rhombohedral YTi6Sn4 [R-3m]; r2SCAN; electrons per atom (filled shells, Sn 5p) 3.2; band centre from the Fermi level (filled shells, Sn 5p) -2.79 eV
tetragonal BaAg5In [I-4m2]; r2SCAN; electrons per atom (filled shells, Ba 5p) 6.0; band centre from the Fermi level (filled shells, Ba 5p) -13.77 eV; electrons per atom (filled shells, Ag 4d) 9.9; band centre from the Fermi level (filled shells, Ag 4d) -4.91 eV; electrons per atom (filled shells, In 5s) 1.5; band centre from the Fermi level (filled shells, In 5s) -5.80 eV
hexagonal Pa2ZnSi3 [P-6m2]; r2SCAN; electrons per atom (filled shells, Si 3p) 2.7; band centre from the Fermi level (filled shells, Si 3p) -3.69 eV
C12H14Cl2 [P21/c]; r²SCAN+rVV10; electrons per atom (filled shells, C 2p) 3.1; electrons per atom (filled shells, H 1s) 0.7; band centre from the valence band top (filled shells, H 1s) -5.65 eV; electrons per atom (filled shells, Cl 3p) 5.1; band centre from the valence band top (filled shells, Cl 3p) -4.08 eV
Sr5Ti2N6 [P-1]; r2SCAN; electrons per atom (filled shells, Ti 3d) 2.5; band centre from the valence band top (filled shells, Ti 3d) -1.91 eV; electrons per atom (filled shells, N 2p) 4.5; band centre from the valence band top (filled shells, N 2p) -1.42 eV
SnGe2Si [I-42d]; r2SCAN; electrons per atom (filled shells, Ge 4p) 2.8; band centre from the valence band top (filled shells, Ge 4p) -3.47 eV; electrons per atom (filled shells, Si 3p) 2.6; band centre from the valence band top (filled shells, Si 3p) -4.06 eV
hexagonal CaPtZn [P63/mmc]; r2SCAN; electrons per atom (filled shells, Pt 5d) 9.5; band centre from the Fermi level (filled shells, Pt 5d) -3.05 eV; electrons per atom (filled shells, Zn 3d) 10; band centre from the Fermi level (filled shells, Zn 3d) -7.45 eV
Mg5GaSn6 [Cmmm]; r2SCAN; electrons per atom (filled shells, Ga 4s) 1.6; band centre from the Fermi level (filled shells, Ga 4s) -4.99 eV; electrons per atom (filled shells, Ga 4p) 1.9; band centre from the Fermi level (filled shells, Ga 4p) -4.19 eV; electrons per atom (filled shells, Sn 5s) 1.7; band centre from the Fermi level (filled shells, Sn 5s) -7.06 eV